Calculated properties

r²SCAN+rVV10 predicts that the band of the Si-H stretch of SiH bonded to two Ge (one mode per cell) at the reacting site after the step Cl* + H* → HCl(g) (with both atoms from the first of two neighbouring top atoms that aren't dimerised (SiH-Cl and SiH-H); each site atom also has an outer H) on otherwise H-covered Ge(001)-2×1, with its top layer of Si (in-plane cell area of 2.6 nm²) (remark: not checked against measurements; this method's intensities are noisy on Si and Ge, and weak ones by twofold or more; the product may have lower forms) has an absolute IR intensity A per cell (E-field perpendicular to the surface) of 20 km/mol.